Calculated properties

When the Ru(Al) defect in alpha-Al2O3 (R-3c) (M_tot = 2 μ_B at q = -3, M_tot = 1 μ_B at q = -4, metastable state at q = -3) is calculated with HISS (remark: one charge is never the lowest (negative U); a lower electronic state was found; an unsure charge correction; one vibration describes it poorly; such values missed their lab check), the Huang–Rhys factor in charge state -3, starting from the geometry of charge state -4 is 73, the effective phonon frequency ħΩ for charge state -3 in the -3/-4 configuration coordinate diagram is 41 meV, the Huang–Rhys factor in charge state -4, starting from the geometry of charge state -3 is 43, the effective phonon frequency ħΩ for charge state -4 in the -3/-4 configuration coordinate diagram is 50 meV and the emission bandwidth at 0 K for hole capture by a center of charge -4 is 0.56 eV. We ran r²SCAN on Va(Ga)-As(N) in GaN (gallium nitride) (M_tot = 1 μ_B at q = 0, M_tot = 0 μ_B at q = -1) (remark: the same atoms are lower as another defect; it has rearranged away from the named sites; one vibration describes it poorly; one charge is never the lowest (negative U); from an extrapolated curve; such values missed their lab check) and found that its Huang–Rhys factor in charge state -1, starting from the geometry of charge state 0 is 110.